First-principles data

[GGA-PBEsol] Rb2AgCuTe2 in P-6m2, No. 187: bulk elastic modulus = 29 GPa
[PET-OMAD-S (machine-learned potential)] MgAgZn2Se4 in I-42m, No. 121: GH = 13.80 GPa, Hill-averaged Young's modulus = 38.27 GPa, elastic constant C11 = 65.57 GPa, elastic constant C12 = 45.86 GPa, elastic constant C13 = 53.81 GPa, elastic constant C33 = 78.09 GPa
[HLE17] MgMn3SeSTe2 in Pm, No. 6, on the lattice of MgCd3SeSTe2: magnetic moment per atom = 1.88 Bohr magnetons per atom
[optB88-vdW] Au3Zn in Cmmm, No. 65: calculated VBM–CBM gap = 0.00 eV
[LDA] In2GaF5 in I4mm, No. 107, +2% uniaxial strain along [110]: E_strain = 0.229 meV per atom, σ (uniaxial, tension positive) = 0.204 GPa
[TASK] In2GaN3 in P-3m1, No. 164, at 5 GPa: calculated VBM–CBM gap = 1.55 eV
[PET-OMat-S (machine-learned potential)] ScZrRuCo in P4mm, +1.2% biaxial strain in the (100) plane: average volume per atom = 16.7 Å^3/atom
[PET-OMAD-S (machine-learned potential)] Lu2Sc4Bi3Te3 in C2/m, No. 12: GH = 21.89 GPa, Hill-averaged Young's modulus = 58.50 GPa, Γ-point frequency of the computational cell's topmost phonon branch = 197.7 1/cm, Hill-averaged Poisson ratio = 0.336, speed of sound (longitudinal, polycrystalline) = 3.311 km s⁻¹, vt (polycrystal) = 1.644 km s⁻¹
[GGA-PBEsol] CdAg2TiS4 in I-4, No. 82: formation energy per atom = -0.64 eV atom⁻¹
[GGA-PBEsol] PdCuS2 in Pmna: elastic-constant Debye temperature TD = 201.8 K
[OFR2] Hf2V3Pt in R-3m, +1.5% uniaxial strain along [0001], other dimensions held: electronic density of states near the Fermi level (within about 0.2 eV) = 0.798 states/eV per atom, E_strain = 3.283 meV per atom, σ (uniaxial, tension positive) = 4.846 GPa
[PET-OMAD-S (machine-learned potential)] CsRbKIrBr6 in F-43m, No. 216: formation energy per atom = -1.26 eV atom⁻¹
[r2SCAN+D3(BJ)-ATM] ZrRhAs in F-43m: calculated VBM–CBM gap = 1.49 eV
[r²SCAN] HgZn3S4 in P-43m (remark: without LO-TO splitting): highest Γ-point phonon frequency = 318 1/cm
[MACE-MPA-0 (machine-learned potential)] Ga5N3As2 in R3m, at 5 GPa (remark: doubtful: it relaxed to a cell whose proportions differ from the given one's by over 8%): lowest zone-centre optic mode frequency (negative when imaginary) = 25.96 1/cm
[r²SCAN] AuCuIn2O4 in P-6m2, No. 187 (remark: doubtful): reciprocal of the direction-averaged inverse hole effective mass = 0.815 m_0